Computed values

With DFT (PBEsol), we obtain for GaNbO$_{4}$ in Cmmm a frequency of the lowest Γ-point optical mode (negative values denote imaginary frequencies) of 40.70 cm-1, an ε$_{∞}$ (isotropic average) of 5.692 and a directionally averaged long-wavelength refractive index of 2.386. With DFT (PBEsol), we obtain for MgO$_{8}$W$_{2}$Zn in P2 a frequency of the lowest Γ-point optical mode (negative values denote imaginary frequencies) of 95.22 cm-1, an ε$_{∞}$ (isotropic average) of 4.938 and a directionally averaged long-wavelength refractive index of 2.222. With PET-OMat-S (machine-learned potential), we obtain for Ni2Co2PtAl5 in C2/m a frequency of the lowest Γ-point optical mode (negative values denote imaginary frequencies) of 92.62 cm-1. Calculations on As$_{2}$AuCdLa in P3m1 with PET-OMAD-S (machine-learned potential) yield a frequency of the lowest Γ-point optical mode (negative values denote imaginary frequencies) of 46.30 cm-1. With MACE-MPA-0 (machine-learned potential), we obtain for BiNaO$_{6}$Sn$_{2}$ in Cmm2 (remark: doubtful) a frequency of the lowest Γ-point optical mode (negative values denote imaginary frequencies) of -77.92 cm-1. Calculations on Cu$_{3}$In$_{2}$Sn$_{3}$ in R$\bar{3}$m with DFT-LDA yield a frequency of the lowest Γ-point optical mode (negative values denote imaginary frequencies) of -72.96 cm-1. With DFT (PBEsol), we obtain for 4H-GeC in P63mc (-3% uniaxial strain along [0001]) a frequency of the lowest Γ-point optical mode (negative values denote imaginary frequencies) of 116.9 cm-1, an ε$_{∞}$ (isotropic average) of 7.890, a directionally averaged long-wavelength refractive index of 2.809 and a birefringence Δn (n$_{e}$ − n$_{o}$) of -0.036. With SevenNet-0 (machine-learned potential), we obtain for Fe$_{2}$IrMn$_{3}$Si$_{6}$ in C2/m a frequency of the lowest Γ-point optical mode (negative values denote imaginary frequencies) of 66.44 cm-1.